First-principles data

We ran HSE06 on Ga7AlAs8 (space group Cm) and found that its calculated largest energy gap near the Fermi level is 1.506 eV and its calculated energy of the lowest unoccupied state relative to the highest occupied state is 1.506 eV.

We ran EV93 on BaMnP2O7 (space group P-1) and found that its maximum site-projected spin moment is 4.543 μ_B.

We ran PET-OMat-S (machine-learned potential) on the (100) surface of ZrAu2Al2 (space group P4/nmm) (4.1 Å film) and found that its surface energy γ is 1.14 J/m^2.

We ran r2SCAN+D3(BJ)-ATM on the (11-20) face of rhombohedral BaPdAgZn (space group R3m) (slab thickness = 9.0 Å) (remark: doubtful) and found that its average DOS within approximately ±0.2 eV of the Fermi level is 0.357 states/eV per atom.

When a neutral iridium vacancy (next to 12 Ir) in cubic VIr7 (space group Fm-3m) (32-atom cell, Ir-rich growth conditions) is calculated with PBEsol, the formation enthalpy is 2.23 eV.

When S substituting for N (next to 5 Hf and 1 Zr) in Hf5ZrC3N3 (space group Amm2) (16.7% S) is calculated with r2SCAN, the average DOS within approximately ±0.4 eV of the Fermi level is 0.215 states/eV per atom.

When an arsenic atom occupying a nitrogen lattice site (site 4 of 4) in trigonal VW4CN4 (space group P3m1) (1 out of 16) is calculated with PBEsol, the ΔE_sub is 3.80 eV.

We ran r2SCAN+D3(BJ) on a neutral Se-on-Ta antisite in a sheet of TaSe2 (36-atom cell) and found that its WF is 5.50 eV.

When the (010) face of monoclinic Zr2Pt2Ga (space group C2/c) (slab thickness = 11.2 Å) is calculated with PBEsol, the surface energy γ is 1.91 J/m^2.

When the (110) face of cubic VMo (space group Pm-3m) (slab thickness = 8.6 Å) is calculated with vdW-DF3-opt2, the calculated bandgap is 0.00 eV.

When a neutral tantalum vacancy (site 1 of 3) in a sheet of Ta3WSe8 (vs. pure elements, 36 atoms/cell) is calculated with r2SCAN, the formation enthalpy is 5.09 eV.

We ran PBEsol on CuTa2O6 (space group Imm2) and found that its transverse sound velocity v_t of the polycrystalline aggregate is 3.312 km/s and its elastic Debye temperature θ_D is 479.6 K.

We ran HSE06 on a neutral Al-on-Pt antisite in MgZr3Pt2PdAl2 (space group Cm) (27-atom cell) and found that its average DOS within approximately ±0.4 eV of the Fermi level is 0.346 states/eV per atom.

We ran LDA on the (110) face of monoclinic Ca2BiF (space group P21/c) (slab thickness = 10.6 Å) and found that its CBM depth below vacuum is 3.37 eV.

When a mercury atom occupying an aluminum lattice site in tetragonal Ca2Ni3AlSi4 (space group P-4m2) (1 out of 4) is calculated with r2SCAN, the ΔE_sub is 1.25 eV.

We ran HSE06 on the (101) face of tetragonal RhPd4Zn5 (space group P4/mmm) (slab thickness = 8.9 Å) and found that its WF is 4.19 eV.

We ran MACE-MPA-0 (machine-learned potential) on a neutral molybdenum vacancy (site 1 of 5) in monoclinic TaMo7N8 (space group Cm) (vs. pure elements, 32 atoms/cell) (remark: doubtful) and found that its formation enthalpy is 0.89 eV.

When neutral antisite copper on the phosphorus sublattice (5-fold site) in monoclinic copper diphosphide (space group P21/c) (24-atom cell, Cu-rich growth conditions) is calculated with r2SCAN (remark: doubtful: it includes the strain energy of another functional's geometry), the formation enthalpy is 1.88 eV.

When a bromine atom occupying a sulfur lattice site (3-fold site) in Chevrel-phase Mo3S4 (1 out of 16) is calculated with r2SCAN, the lattice parameter a is 9.337 Å, the lattice parameter c is 10.80 Å, the doped-site bond distance d_avg, averaged over the 3 nearest neighbours is 2.644 Å and the lattice volume change on a per-atom basis is 0.444 %.

When a neutral Ta vacancy (next to 2 Mo, 2 Ta and 4 W) in Ta5W5Mo2 (space group C2/m) (36-atom cell) is calculated with r2SCAN, the average outward breathing displacement of the defect's nearest neighbours is -0.074 Å and the maximum host-atom displacement is 0.108 Å.

When monoclinic Be2Si2NAs3 (space group C2) is calculated with r2SCAN, the lowest photon energy hν with α ≥ 10 μm⁻¹ is 2.544 eV, the reflectivity R(λ = 589 nm) is 32.38 %, the RI at 589 nm is 3.638, the extinction coefficient at 589 nm is 0.100, the RI at 193 nm is 1.938 and the extinction coefficient at 193 nm is 2.701.

We ran MACE-MPA-0 (machine-learned potential) on tetragonal Ti3Fe4Ga (space group P4/mmm) and found that its lowest zone-center optical phonon frequency (negative if imaginary) is 97.53 cm^-1.

We ran r2SCAN on orthorhombic In2Ga3As4Bi (space group F222) and found that its density ρ is 5.873 g/cm³, its average distance from each atom to its closest neighbor is 2.548 Å and its average nearest-neighbor distance around Ga (CN = 4) is 2.566 Å.

When a neutral copper vacancy in monoclinic AuCu4 (space group C2/m) (30-atom cell, Au-rich growth conditions) is calculated with HSE06 (remark: doubtful: it includes the strain energy of another functional's geometry), the formation enthalpy is 0.81 eV.